First-principles data

RPBE on r2SCAN geometries run on ZnGaInO4, recoil event initiated on the oxygen sublattice, layered, Ga/Zn-ordered structure, axes b < a < c, bonded to 3 In and 1 Zn, 182-atom cell at 0 K, kicked about 3° off [010], 43° from pointing at a bonded neighbour, on a line that passes 0.2 Å from the O atom 3.3 Å ahead, one trajectory after a recoil of 14.3 eV (remark: not checked against measurements; may depend on the k-points and the cell's size) finished: energy stored in the relaxed damage = 5.78 eV
LAK on r2SCAN geometries run on amorphous ternary oxide containing indium and zinc in a mole ratio of 2 to 1, O atom (bonded to 2 In and 1 Zn at 2.04 to 2.18 Å), defect-free, quenched sample 4 (remark: such values missed their lab check; a learned potential made the glass) finished: quadrupole coupling C_Q of ¹⁷O = 3.63 MHz
optB88-vdW//rev-vdW-DF2 run on CH3CHI on the hfac-covered Ru(0001) surface (1.3 hfac nm⁻²), 1.59 nm² cell, hfac: hexafluoroacetylacetonate (remark: the same calculation in rev-vdW-DF2 missed its lab check on clean surfaces; the clean surface's cell may differ in width) finished: change in adsorption energy from the clean surface (positive if weaker) = -2.11 eV
HSEsol run on β-Ga2O3, Li–Sn defect pair (Li_Ga–Sn_Ga), in its lowest form at each charge (remark: not checked against measurements) finished: lowest principal value of the elastic dipole (positive if it expands the crystal) (charge -1, Fermi level at the valence band top) = 8.8 eV, middle principal value of the elastic dipole (positive if it expands the crystal) (charge -1, Fermi level at the valence band top) = 9.3 eV, highest principal value of the elastic dipole (positive if it expands the crystal) (charge -1, Fermi level at the valence band top) = 10.8 eV
r2SCAN ΔSCF on r2SCAN+rVV10 geometries run on bare monoclinic HfO2(-111), O atom (bonded to C and Si, and to Hf of the surface) of intact adsorbed SiMe3(OMe), coverage 0.76 per nm² (remark: not checked against measurements) finished: core-level O 1s binding-energy shift (relative to O bonded to C and Si in gaseous SiMe3(OMe)) = 0.70 eV, initial-state part of the O 1s shift (relative to O bonded to C and Si in gaseous SiMe3(OMe)) = 2.12 eV, final-state (screening) part of the O 1s shift (relative to O bonded to C and Si in gaseous SiMe3(OMe)) = -1.42 eV
r2SCAN with semicore states run on amorphous 1:3:6 indium-gallium-zinc oxide, Zn atom (bonded to 4 O at 1.88 to 2.06 Å), defect-free, quenched sample 8 (remark: such values missed their lab check; a learned potential made the glass; the sign means little, as η is near 1) finished: quadrupole coupling C_Q of ⁶⁷Zn = 25.0 MHz
PW6B95-D3(BJ)//ωB97X-D3(BJ) run on gas-phase insertion reaction of SiF2 with Pt(CH3)2(CO)2 giving Pt(SiF2CH3)(CH3)(CO)2 (remark: the same calculation in ωB97M-V missed its lab check on activation energies) finished: activation enthalpy at 298 K (from separated reactants, singlet path) = -0.2 kJ/mol
HSE06//r2SCAN+rVV10 run on (001) surface of anatase TiO2, initially clean, following adsorption of 3.1 HBr nm⁻², 1.28 nm² cell (remark: a rebuilt layer, which a real surface needn't reach; the starting surface has a lower form) finished: highest occupied level of the slab's upper half (relative to vacuum) = -8.21 eV, lowest unoccupied level of the slab's upper half (relative to vacuum) = -5.26 eV
RPBE run on isolated Sn adatom at a close-packed step edge of Pt(100) finished: energy at the step's foot relative to the terrace = -0.027 eV
r2SCAN+rVV10 run on Pt 3-atom cluster supported on TiN(111) with a complete F layer occupying the next layer of N sites, lowest form found, including any reaction with the surface (remark: this method missed its lab check; it reacts with the surface, and a lower structure may well be missing; an idealized termination) finished: binding energy per atom against isolated adatoms (positive if bound) = 0.94 eV, energy per atom relative to the bulk metal = 1.17 eV
r²SCAN run on hexagonal TaSi2 in P6222, hexagonal, unsupported Ø 0.58 nm nanowire with [10-10] axial orientation, made, 15 atoms per repeat, as Ta5Si10 (remark: not checked against measurements; partly reconstructed from the ideal cut) finished: excess energy over the bulk crystal (0 K) = 1.307 eV/atom, excess energy per nominal surface area (0 K) = 2.09 J/m²
PBEsol ΔSCF on r2SCAN+rVV10 geometries run on amorphous Ta2O5 with 4.7 OH groups/nm², C atom (in C9H17N2Zr; bonded to 3 H and N; one of 4 alike) of the adsorbed product of the step O-H* + ZrCp(NMe2)3 → O-Zr(C5H5)(NMe2)2* + HNMe2, coverage 0.79 per nm² (remark: its lab check passed, but had no case like this; one small patch, and a learned potential made the glass; the surface is metastable, as it has a lower form; the product may have lower forms) finished: core-level C 1s binding energy (from the vacuum level of the adsorbate-free surface, calibrated to one measured line) = 290.57 eV
r2SCAN on r2SCAN+rVV10 geometries run on bare InP(110), Cl atom (in Cl5Si2; bonded to Si; one of 5 alike) of reacted Si2Cl6 (split into Cl5Si2 (on P) and Cl (on In)), coverage 0.68 per nm² (remark: other products may be lower) finished: Bader charge of Cl (ground state) = -0.74 e, Bader charge of Cl (with the core hole, counting its charge) = -0.01 e, adsorbate's gain of Bader electrons with the core hole (which overstates the charge transfer) = 0.34, range of the initial-state Cl 2p3/2 shifts over the like atoms (highest less lowest) = 0.51 eV
CCSD(T)//ωB97X-D3(BJ) run on the gas-phase oxidative addition Rh(CH2CHCH2)(CO) + N2H4 → Rh(CH2CHCH2)(NH2)2(CO) (remark: the same calculation in ωB97M-V missed its lab check on transition metals' reaction enthalpies; a species has a lower, rearranged form) finished: reaction enthalpy at 298 K = -129.1 kJ/mol
PBEsol on r2SCAN+rVV10 geometries run on shorted capacitor of polar (Pca21) Hf0.5Zr0.5O2 (001) on Ti-ended TiN(111) and under Mo(110), 8 cation planes thick, ordered alloy, rock-salt TiN and bcc Mo strained to fit the film, abrupt single-domain model, polarization counted from cubic fluorite, polarized toward the top interface (remark: not checked against measurements) finished: out-of-plane electric field in the film (negative if it opposes the polarization) = 3.1 MV/cm
rev-vdW-DF2 run on bare Ag(111) surface, ordered monolayer of the phosphonic acid C10H6F17O3P (R-PO(OH)2 → RPO3* + H2, R = 1H,1H,2H,2H-perfluorodecyl), 3.47 molecules per nm², 1 per cell (remark: this kind of calculation missed its lab check; such tilts were far too large) finished: tilt of the tails from the surface normal = 25 degrees
r2SCAN-D4//ωB97X-D3(BJ) run on gaseous GaMe2(hmds), name: (bis(trimethylsilyl)amido)dimethylgallium (remark: not checked against measurements) finished: adiabatic ionization energy = 7.33 eV, adiabatic electron affinity = 0.29 eV, anion vertical detachment energy = 1.43 eV
r²SCAN run on amorphous 3:2:1 indium-gallium-zinc oxide, In atom (bonded to 5 O; 2.68 Å from the defect) at interstitial H (charge -1; as H on metal; nearest metals In at 1.9 Å, In at 2.2 Å, In at 2.7 Å, In at 2.8 Å and Ga at 2.9 Å) (remark: such values missed their lab check, which had only other elements; a learned potential made the glass; usually not the lowest form at this charge) finished: quadrupole coupling C_Q of ¹¹⁵In = 270 MHz, field-gradient asymmetry η = 0.29
r2SCAN+rVV10//rev-vdW-DF2 run on the reaction Co(iPr-amd)2(g) + SiH3N(CH3)2(g) → CoSi(s) + CH3NCH2(g) + 4 CH3CCH(g) + 2 CH3CN(g) + 8 H2(g) + N2(g), iPr-amd: N,N'-diisopropylacetamidinate (remark: this method missed its lab check, putting depositions too far uphill) finished: electronic reaction energy = 14.75 eV, reaction free energy with each gas at 1 bar (200 °C) = 2.78 eV, reaction free energy with each gas at 1 bar (300 °C) = 0.74 eV, reaction free energy with each gas at 1 bar (400 °C) = -1.32 eV
r2SCAN+rVV10 run on perovskite SrZrO3 with 2 Y for Zr and 1 O vacancy in 8 formula units, lowest arrangement found, stress-free, space group Pm (remark: not checked against measurements) finished: mean bond length of Sr = 2.650 Å, shortest bond of Sr = 2.428 Å, effective coordination number of Sr = 7.1, largest displacement of Sr from its ideal site = 0.32 Å, mean bond length of Zr = 2.104 Å, shortest bond of Zr = 2.081 Å
r2SCAN+rVV10 run on SiO2(101) (α-cristobalite, 4.9 single silanols/nm²), reaction O-H* + SnMe(NMe2)3 → O-Sn(NMe2)3* + CH4 (first ligand exchange), 1.63 nm² cell finished: length of the new Sn-O bond in the product = 1.95 Å
collision-limit rate theory on ωB97M-V//ωB97X-D3(BJ) run on ligand redistribution TiH2I2(g) + SiH4(g) → TiH3I(g) + SiH3I(g) (remark: not checked against measurements; no saddle was found, and the real rate may be far lower; the pair may lose H2 instead) finished: log10 of an upper bound on the rate constant in cm³ molecule⁻¹ s⁻¹ (100 °C, high-pressure limit) = -24.6, log10 of an upper bound on the rate constant in cm³ molecule⁻¹ s⁻¹ (200 °C, high-pressure limit) = -21.2, log10 of an upper bound on the rate constant in cm³ molecule⁻¹ s⁻¹ (300 °C, high-pressure limit) = -18.9, log10 of an upper bound on the rate constant in cm³ molecule⁻¹ s⁻¹ (400 °C, high-pressure limit) = -17.3
HSE run on rhombohedral YOF in R-3m, Br on O's site finished: distance from the Br atom to its nearest neighbour, Y (charge 0) = 2.64 Å, displacement of the Br atom from the lattice site (charge 0) = 0.44 Å, distance from the Br atom to its nearest neighbour, Y (charge -1) = 2.64 Å, displacement of the Br atom from the lattice site (charge -1) = 0.45 Å
HSE run on N vacancy close to the Si3N4/GaN interface for the two polar orientations of GaN, 2.2 Å into the amorphous Si3N4 from interface 2, the N face, (000-1), of GaN against Si3N4, at a site bonded to 3 Si (remark: one site in one model; shallow levels aren't counted; a nearby site is lower; a lower state of another sort isn't counted; its rebonding leaves an atom further out short of a bond) finished: stable charge with the Fermi level at the VBM of GaN = 3 e, stable charge with the Fermi level at the CBM of GaN = 1 e